First-principles data

Formula & Symmetry & Theory & CBM effective mass [m0] \\
\hline
FeZrF6 & Immm & r2SCAN+U & 5.60 \\